Calculated properties

Compound, Symmetry, Theory, Imaginary part of the interband dielectric function at 3 eV, Imaginary part of the interband dielectric function at 5 eV
Sr2La4Bi3N2, I4/mmm, r2SCAN+rVV10, 13, 9.0